First-principles data

Zr₂Ni₁₂Si₇ (space group P-3, no. 147), Cu_Si center (6-fold site), 1/14 substitution
functional: WC
remark: doubtful: it includes the strain energy of another functional's geometry
substitution energy: 2.0 eV

stannite Cu₂HgGeS₄ (space group I-42m, no. 121), Te_S center, 1/16 substitution
functional: HSE06 hybrid DFT
substitution energy: 0.7 eV

Sr₂Ru₂O₇ (space group I4₁/amd, no. 141), Cl_O center (next to 4 Sr), 1/28 substitution
functional: GGA-PBEsol
remark: doubtful
substitution energy: 1.6 eV

cooperite (platinous sulfide), Ag_Pt center, 1/16 substitution
functional: WC
remark: doubtful
substitution energy: 1.1 eV

dicobalt boride (space group I4/mcm, no. 140), Ag_Co center, 1/16 substitution
functional: r²SCAN+rVV10
substitution energy: 2.6 eV

ZrNi₄Ga (space group F-43m, no. 216), Pb_Ga center, 1/4 substitution
functional: MS0
substitution energy: 1.3 eV

Sn2S3Te (space group P1), Se substituting for Te (site 1 of 2), 1 in 4
functional: DFT-LDA
remark: doubtful: it includes the strain energy of another functional's geometry
substitution energy: -0.4 eV

6R-TaSe2 (space group R3m), Cd substituting for Ta (site 1 of 2), 1 in 8
functional: r²SCAN+rVV10
substitution energy: 2.4 eV

lutetium sesquioxide (space group R-3c, no. 167), N_O center, 1/18 substitution
functional: r2SCAN meta-GGA
substitution energy: 5.5 eV

CaPt₃B (space group P-6m2, no. 187), C_B center, 1/6 substitution
functional: GGA-PBEsol
substitution energy: 2.9 eV

Ta₃WIr₄ (space group Pmmm, no. 47), Ag_Ir center (next to 4 Ir and 8 Ta), 1/16 substitution
functional: r²SCAN+D3(BJ)
substitution energy: 2.1 eV

TiIrCo2 (space group P4/mmm), Zr substituting for Ti, 1 in 8
functional: DFT-LDA
remark: doubtful: it includes the strain energy of another functional's geometry
substitution energy: 0.5 eV